Calculated properties

1. bare La$_{2}$O$_{3}$(0001) in its hexagonal polymorph, ordered monolayer of the thiol C10H5F17S (R-SH → RS* + H*, R = 1H,1H,2H,2H-perfluorodecyl, H* on a surface anion), 3.74 × 10¹⁴ molecules/cm², 2 per cell: r2SCAN+rVV10 on rev-vdW-DF2 geometries (remark: not checked against measurements; includes a rearrangement of the surface) reaction energy per molecule relative to the uncoated surface and gas-phase molecules (negative = favorable) -2.34 eV
2. non-crystalline In–Ga–Zn oxide with [In]:[Ga]:[Zn] = 5:1:6, Zn atom (bonded to 4 O; 2.74 Å from the defect) at interstitial H (charge -1; as H on metal; nearest metals In at 1.9 Å, In at 2.1 Å, Zn at 2.7 Å, Zn at 2.9 Å and In at 3.1 Å): r2SCAN (remark: such values missed their lab check; a learned potential made the glass; usually not the lowest form at this charge) ⁶⁷Zn C_Q 16.2 MHz, EFG asymmetry parameter η 0.41
3. a-InGaO (In:Ga = 1:1), O atom (neighbours Ga at 1.99 Å (which has 5 O), In at 2.15 Å (5 O), In at 2.18 Å (6 O), In at 2.45 Å (5 O); 2.8 Å from the defect) at an O vacancy (charge +2; the missing O was bonded to 3 In; nearest metals In at 2.7 Å, In at 2.7 Å, Ga at 2.8 Å, In at 2.9 Å and In at 3.2 Å): LAK with a full core hole on r2SCAN geometries (remark: such values missed their lab check; a learned potential made the glass) chemical shift of the O K absorption edge onset vs. the same atom with the defect absent -0.12 eV, shift in the center of gravity of the O K-edge absorption relative to the same atom without the defect -0.15 eV
4. gas-phase dissociative electron attachment e⁻ + PtMe3(NH2) → PtMe2(NH2)⁻ + CH3: r2SCAN-D4//ωB97X-D3(BJ) (remark: not checked against measurements) thermodynamic threshold energy at 0 K 0.00 eV
5. monoclinic HfO2 in P21/c, Al on Hf's site next to Ta on Hf's site, charge 0, atom: O with 1 Al at 2.02 Å, 1 Ta at 2.05 Å and 1 Hf at 2.13 Å, 2.0 Å from the defect: r2SCAN ΔSCF (remark: such values missed their lab check) oxygen 1s core-electron binding energy minus its value at the same site in the defect-free lattice 0.04 eV, O 1s XPS chemical shift vs. the mean of all oxygen sites in the defect-free crystal -0.20 eV, initial-state term of ΔE$_{B}$(O 1s) (defective minus perfect crystal, same site) 0.15 eV, final-state term of the O 1s CLS (referenced to the equivalent site in the defect-free bulk) -0.11 eV
6. C on Ga's site with added H near the interface of Si3N4 on the polar faces of GaN, 3.7 Å inside GaN from interface 1, Si$_{3}$N$_{4}$/GaN on the (0001) Ga face: r2SCAN (remark: one site in one model; a metastable level in HSE06; the passivant doesn't stay bonded at the defect; the same calculation in HSE06 missed its lab check) E(+2/+1) − E$_{V}$, with E$_{V}$ of GaN 1.59 eV, E(+1/0) − E$_{V}$, with E$_{V}$ of GaN 1.29 eV
7. non-crystalline In–Ga–Zn oxide with [In]:[Ga]:[Zn] = 3:2:1, O atom (bonded to 1 In and 3 Zn at 1.95 to 2.25 Å), quenched, defect-free, sample ID 7: r2SCAN (remark: such values missed their lab check; a learned potential made the glass; the sign means little, as η is near 1) oxygen-17 quadrupolar coupling C_Q -2.04 MHz, EFG asymmetry parameter η 0.91
8. Cu in Fm$\bar{3}$m, Al_Cu–Mo_Cu defect pair, 108 atoms in the defect-free supercell: RPBE on rescaled r2SCAN geometries (remark: not checked against measurements; may not be converged with the k-mesh; only an order of magnitude, with no vibrational entropy) log10 of the equilibrium association constant K = [XY]/([X][Y]) in dilute solution at 100 °C (pair and free-solute concentrations per host atom) 3.1, log10 of the equilibrium association constant K = [XY]/([X][Y]) in dilute solution at 400 °C (pair and free-solute concentrations per host atom) 2.4
9. α-cristobalite SiO$_{2}$(101) slab with single (Q3) silanols at a coverage of 4.9 nm⁻², C atom (bonded to H and 2 C; one of 3 alike) of intact adsorbed Sc(MeCp)3, at a coverage of 0.61/nm²: HSE06 ΔSCF on r2SCAN+rVV10 geometries (remark: not checked against measurements; partly dissociated, with a bond stretched by over 18%) core-level C 1s binding-energy shift (relative to C bonded to H, 2 C and Sc in gaseous Sc(MeCp)3, a mean over 3 such atoms) -0.96 eV
10. Zn diffusion along the coincidence interface of Rh(111) with Ti-terminated TiN(111), matched at 16:13 surface cells, rotated by 13.9°, TiN strained by -0.4% and -0.4%: r2SCAN (remark: this method missed its lab check; an idealized interface; metastable, as the host can rebuild around the defect) energy difference between the substitutional Zn–vacancy pair on Rh sites and the most stable state of Zn there 1.39 eV
11. bare Ir(111), reaction RuO4 → RuO3* + O* (dissociative adsorption), 1.02 nm² cell: transition-state theory on RPBE//r2SCAN+rVV10 (remark: r2SCAN+rVV10 missed its lab check on barriers; a barrierless path may exist; a lower path may exist) base-10 logarithm of the rate constant (s⁻¹) at 100 °C, with the adsorbed state as the initial state 8.8, base-10 logarithm of the rate constant (s⁻¹) at 200 °C, with the adsorbed state as the initial state 9.7, base-10 logarithm of the rate constant (s⁻¹) at 300 °C, with the adsorbed state as the initial state 10.3, base-10 logarithm of the rate constant (s⁻¹) at 400 °C, with the adsorbed state as the initial state 10.7
12. Sb diffusion along the coincidence interface of Rh(111) with Al-terminated α-Al2O3(0001), matched at 3:1 surface cells, rotated by 30°, Al2O3 strained by -2.2% and -2.2%: RPBE (remark: the same calculation in r2SCAN missed its lab check; an idealized interface; the cell's two interfaces act on each other across the thin layer) ΔE$_{seg}$ (reference: most stable solute site in bulk Rh, negative = segregation favored) -0.94 eV
13. ordered Hf$_{0.5}$Zr$_{0.5}$O$_{2}$ in Pc, Si–W complex (Si$_{Hf}$–W$_{Hf}$), ordered alloy, ground-state structure in each charge state: DD-r2SCAN (remark: the supercell may bias an open shell's anisotropy; not checked against measurements) lowest principal elastic dipole moment at charge +1 and E$_{F}$ = E$_{v}$ (positive sign: defect expands the lattice) -14.9 eV, middle of the three eigenvalues of the elastic dipole P, charge state q = +1, Fermi level pinned at the VBM, P > 0 for expansion -4.6 eV, largest principal value of the elastic dipole tensor in charge state +1 with the Fermi level at the VBM (positive for lattice expansion) 6.6 eV
14. amorphous InGaZnO4 (cooled at 3 K/ps), O atom (of those within 4 Å) whose 1s level changes most at an O vacancy holding one H (charge +1): LAK on r2SCAN geometries (remark: such values missed their lab check; a learned potential made the glass; some sites include a lasting rearrangement of the glass) ¹⁷O NMR quadrupolar coupling magnitude abs(C_Q), averaged over 24 sites 3.47 MHz, minimum magnitude of the ¹⁷O quadrupolar coupling constant C_Q over 24 sites 1.74 MHz, ¹⁷O C_Q magnitude (max of 24 sites) 5.87 MHz, 1σ scatter of absolute ¹⁷O C_Q values over 24 sites 1.09 MHz, mean magnitude of the ¹⁷O quadrupolar coupling constant C_Q over the 4 sites coordinated by 1 In and 2 Ga 4.50 MHz
15. F-decorated O vacancy near the interface of amorphous HfO$_{2}$ on amorphous Al$_{2}$O$_{3}$, 0.9 Å deep in a-HfO$_{2}$, measured from interface 1: r2SCAN (remark: one site in one model; a nearby site is lower; a lower state of another sort isn't counted; not checked against measurements) E$_{b}$(F) at constant q = +1 (vs. free F atom, E$_{b}$ > 0 means bound) 7.40 eV
16. gaseous SiCl2(OSiH3), name: dichloro(siloxo)silicon: binary-encounter-Bethe (BEB) theory on G0W0 levels//ωB97X-D3(BJ) (remark: not checked against measurements) k$_{ion}$ (Maxwellian electrons, k$_{BT}$ = 2 eV) 2.9e-16 m³/s, k$_{ion}$ (Maxwellian electrons, k$_{BT}$ = 3 eV) 2.7e-15 m³/s, k$_{ion}$ (Maxwellian electrons, k$_{BT}$ = 5 eV) 1.9e-14 m³/s, k$_{ion}$ (Maxwellian electrons, k$_{BT}$ = 10 eV) 1e-13 m³/s
17. V_O near the GeO$_{2}$/Ge(001) interface, a-GeO$_{2}$, 0.4 Å from interface 1, 2-Ge-bonded site, E$_{F}$ at Ge VBM, chemical potential from the O$_{2}$ molecule: HSE06 (remark: one site in one model; not converged with the cell's size; not checked against measurements) defect formation energy in charge state +2 3.89 eV
18. a-GaZnO (Ga:Zn = 2:1), O atom (bonded to 3 Ga; 2.28 Å from the defect) at an O vacancy (charge +2; the missing O was bonded to 2 Ga and 2 Zn; nearest metals Ga at 2.1 Å, Zn at 2.2 Å, Ga at 2.4 Å, Ga at 3.5 Å and Zn at 3.5 Å): LAK on r2SCAN geometries (remark: such values missed their lab check; a learned potential made the glass; includes a lasting rearrangement of the glass) oxygen-17 quadrupolar coupling C_Q 3.89 MHz
19. reaction SiH3CH3* → CH3* + SiH3* on Si-terminated NiSi2(111) precovered with 5.2 CH3 per nm², slab cell with a surface area of 1.15 nm²: rev-vdW-DF2 (remark: not checked against measurements) reaction energy E$_{rxn}$, non-interacting separate adsorbates -0.38 eV
20. non-crystalline In–Ga–Zn oxide with [In]:[Ga]:[Zn] = 2:3:1, O atom (bonded to 1 In and 2 Ga; 3.58 Å from the defect) at interstitial H (charge -1; as H on metal; nearest metals Ga at 1.6 Å, Ga at 2.3 Å, Ga at 2.5 Å, Ga at 2.7 Å and Ga at 3.0 Å): LAK on r2SCAN geometries (remark: such values missed their lab check; a learned potential made the glass; usually not the lowest form at this charge) oxygen-17 quadrupolar coupling C_Q 4.90 MHz
21. otherwise H-passivated (110) surface of Ge, those unreacted Ge-H bonds that were held in place (9 per cell) around the step SiH3CH3(g) → SiH2CH3* + H* (at two bonded surface atoms (bare Ge and bare Ge)), 1.4 nm² per periodic cell: finite-field PBEsol (remark: not checked against measurements; each bond is taken as a local mode) total IR intensity of their stretching modes before the reaction step (electric field normal to the surface) 133 km/mol
22. Mo in Im$\bar{3}$m, Si_Mo–Cl_Mo defect pair, 108-site cell, d = 3.15 Å (sites 2.73 Å apart), no host neighbours in common: PBEsol on rescaled r2SCAN geometries (remark: the same calculation in r2SCAN missed its lab check on indium's pairs in Cu and Ag; may not be converged with the k-mesh) E$_{bind}$ (> 0 attractive, < 0 repulsive) 0.015 eV
23. amorphous Si$_{4}$O$_{5}$N$_{2}$ network, reaction Si-N + HCl → Si-Cl + H-N of one molecule with one Si-N bond, product of attack on Si with 4 N ligands, at one bond of length 1.62 Å selected for a low TS, leaving N attached to 2 Si at 142° relative to the bond: r2SCAN+rVV10 (remark: a learned potential made the glass; the attacked bond doesn't fully break) Si···N separation of the attacked centre and the leaving atom 1.81 Å, distance of the molecule's chlorine atom from the attacked silicon atom 2.12 Å, distance between the attacking molecule's chlorine and the transferring hydrogen 3.76 Å, separation between the departing nitrogen and the hydrogen being transferred 1.02 Å
24. alpha-Al2O3 in R-3c, F on O's site next to interstitial H, net spin 1 μB at charge +1 and 0 μB at charge 0: HISS (remark: one charge is never the lowest (negative U); such values missed their lab check) vertical optical emission energy, conduction band to defect, charge +1 before capture 1.91 eV, vertical photoionisation energy for electron release from charge state 0 8.09 eV, E$_{em}$^vert (h⁺ capture, initial q = 0) 1.35 eV, vertical excitation energy from the VBM to the defect level, initial charge state +1 7.53 eV